Q: What does r2SCAN give for Cd2Zn2S3Te in Pmm2?
A: The calculated energy band gap is 0.81 eV.

Q: What does RPBE give for LiAu3 in P63/mmc?
A: The calculated energy band gap is 0.00 eV.